{"compound": "amorphous Si3N4 with 4.3 NH2 and 4.3 NH per 100 Å² of surface", "system": "reaction [C4H11N]* + MoCl5 → [C4H11N]·MoCl5 at a full inhibitor layer of butylamine (bound by BuNH2 → C4H11N*; 1.7 per nm²), less one molecule per cell,, A = 1.16 nm² per cell", "method": "HSE06-D3(BJ)//r²SCAN+rVV10", "remark": "not checked against measurements; its edge-sharing tetrahedra may be unusually reactive; its electronic state is in doubt; one patch of a glass that a learned potential made; the slab has a lower form", "TS energy relative to separated reactants [eV]": 0.53, "activation energy from the adsorbed state [eV]": 2.42}